DFT results

## AgGeO(AsO4) in C2/c
r2SCAN meta-GGA results
hole mass (along b): 2.9 m_e
hole mass (at 3° from the normal to the bc plane): 4.3 m_e
hole mass (at 3° from c): 8.8 m_e

## Na2CeI6 in R-3
r2SCAN+rVV10 results
hole mass (in the ab plane): 3.7 m_e
hole mass (along c): 1.4 m_e